First-principles data

Calculations on an O atom (bonded to 4 In; 3.50 Å from the defect) at an O vacancy (charge +2; the missing O was bonded to 1 In and 2 Zn; nearest metals In at 2.2 Å, Zn at 2.4 Å, Zn at 2.5 Å, Ga at 2.7 Å and Ga at 2.8 Å) in non-crystalline InGaZnO4 with HSE06 on r²SCAN geometries (remark: such values missed their lab check; a learned potential made the glass) yield a ¹⁷O QCC (C_Q) of 4.02 MHz.